Task: estimate the MACE-MPA-0 (machine-learned potential) result for SnPb3TeSSe2 (C2/m).
Answer: formation energy -0.5 eV per atom

Q: What does r²SCAN give for Pd3TeSSe4 (P3m1) (remark: doubtful: it includes the strain energy of another functional's geometry)?
A: The formation energy is -0.3 eV per atom.

Task: estimate the TPSS result for Nb$_{2}$RuIrO$_{8}$ (Imm2) (remark: doubtful: it includes the strain energy of another functional's geometry).
Answer: formation energy -1.8 eV per atom

Task: estimate the r²SCAN result for Bi$_{2}$RuTiO$_{6}$ (C2/m).
Answer: formation energy -1.6 eV per atom

Q: What does r²SCAN give for Mn$_{4}$Co$_{8}$Ge$_{3}$Si (R-3m)?
A: The formation energy is -0.3 eV per atom.

Q: What does r²SCAN give for CuCoSn4 (I422)?
A: The formation energy is 0.1 eV per atom.

Q: What does r²SCAN give for PbHg$_{2}$ZnTe$_{4}$ (P-4m2)?
A: The formation energy is -0.3 eV per atom.

Q: What does DFT-LDA give for Hf$_{3}$Pt$_{2}$S$_{7}$Se$_{3}$ (P3m1) (remark: doubtful: it includes the strain energy of another functional's geometry)?
A: The formation energy is -1.1 eV per atom.

Task: estimate the GGA-PBEsol result for Mg$_{5}$CdS$_{2}$Se$_{4}$ (P1).
Answer: formation energy -1.2 eV per atom

In the lab, NbO2 (P42/mnm) shows a formation enthalpy of -190.9 kcal/mol (tetragonal, TiO2 type, 298 K).
Q: What does GGA-PBEsol give for rutile NbO$_{2}$ (P4$_{2}$/mnm)?
A: The formation energy is -2.6 eV per atom.

Q: What does LAK give for HNiS2 (Pmn21) (remark: doubtful: it includes the strain energy of another functional's geometry)?
A: The formation energy is -0.3 eV per atom.

Task: estimate the r²SCAN result for CoAg$_{3}$Cu$_{4}$ (P2/m).
Answer: formation energy 0.2 eV per atom

Task: estimate the GGA-PBEsol result for LiLa$_{2}$AgO$_{2}$S$_{2}$ (P-4m2).
Answer: formation energy -2.3 eV per atom

Q: What does GGA-PBEsol give for Ti$_{4}$Ni$_{3}$ (P6/mmm)?
A: The formation energy is -0.4 eV per atom.

Task: estimate the HSE result for RbLiZnS$_{2}$ (I-4m2).
Answer: formation energy -1.2 eV per atom

Task: estimate the DFT-LDA result for Ga2Al4As3Sb3 (P3m1).
Answer: formation energy -0.2 eV per atom

Task: estimate the GGA-PBEsol result for InVO$_{4}$ (I4$_{1}$/a).
Answer: formation energy -2.1 eV per atom

In the lab, PdS (P42/m) shows a formation enthalpy of -0.389 eV/atom.
Task: estimate the BEEF-vdW result for vysotskite (PdS) (P4$_{2}$/m).
Answer: formation energy -0.4 eV per atom

Task: estimate the GGA-PBEsol result for NbPt2Se5Te (P3m1) (remark: doubtful: it includes the strain energy of another functional's geometry).
Answer: formation energy -0.4 eV per atom

Task: estimate the r²SCAN result for TiSSe (I2$_{1}$2$_{1}$2$_{1}$).
Answer: formation energy -1.1 eV per atom

Task: estimate the PET-OMat-S (machine-learned potential) result for Co2PtCu (Pmmm).
Answer: formation energy 0.0 eV per atom

Q: What does GGA-PBEsol give for MnCoF6 (R-3) (remark: not the ground state)?
A: The formation energy is -2.1 eV per atom.

Q: What does WC give for Ag$_{5}$Si (C2/m) (remark: doubtful: it includes the strain energy of another functional's geometry)?
A: The formation energy is 0.1 eV per atom.

Task: estimate the GGA-PBEsol result for Ti2MnPt2CoAl2 (P-4m2).
Answer: formation energy -0.7 eV per atom